Formula; Theory; Remark; Thermochemical threshold E_th(0 K) [eV]
gas-phase dissociative electron attachment e⁻ + AlH2Ph → AlHPh + H⁻; ωB97M-V//ωB97X-D3(BJ); not checked against measurements; 2.94
dissociative electron ionisation of an isolated VO2Cl molecule into VOCl⁺, atomic oxygen and 2 outgoing electrons; PBE0-D3(BJ)//ωB97X-D3(BJ); not checked against measurements; 13.88
the gas-phase ion-pair formation e⁻ + GaI3 → GaI2⁺ + I⁻ + e⁻; PBE0-D3(BJ)//ωB97X-D3(BJ); not checked against measurements; 7.23
gas-phase DEA reaction PdCl2 + e⁻ → PdCl + Cl⁻; B2GP-PLYP-D3(BJ)//ωB97X-D3(BJ); not checked against measurements; -1.40